DFT results

1. wurtzite AlN (P63mc, #186), magnesium–titanium defect pair (Mg_Al–Ti_Al), charge -1, spin 1/2, about Cs symmetry, nucleus: Al with 4 N at 1.85 to 1.89 Å, 3.03 Å from the atom with the most spin, mean of 2 alike: DD-PBE0 on HSE06 geometries ²⁷Al quadrupolar coupling constant -3.45 MHz, net spin within the atom's Voronoi cell 0.004 electrons